Compound & Space group & Case & Method & Remark & E$_f$ [eV] \\
\hline
niobium carbide & F$\bar{4}$3m & point defect $\mathrm{H_{i}}^{×}$, 32-atom cell, C-rich & PBE & - & -0.04 \\
chalcopyrite lithium indium telluride & - & point defect $\mathrm{Li_{i}}^{×}$, 32-atom cell, from the pure elements & r2SCAN+D3(BJ) & doubtful: it includes the strain energy of another functional's geometry & -0.21 \\
Ga1 In1 P2 & Pmn2$_1$ & point defect $\mathrm{Va_{P}}^{×}$ (next to 1 Ga and 3 In), under -2.25% of biaxial strain in the (001) plane, 32-atom cell, from the pure elements & PBE & - & 2.11 \\
Si1 Sn1 & Imm2 & point defect $\mathrm{Va_{Si}}^{×}$ (site 1 of 3), 30-atom cell, Si-rich & PBE & doubtful: it includes the strain energy of another functional's geometry & 1.42 \\